First-principles data

According to r2SCAN, Th₃IrH₄O₄ (space group Amm2) has a shear modulus of 56 GPa and a Young's modulus of 150 GPa.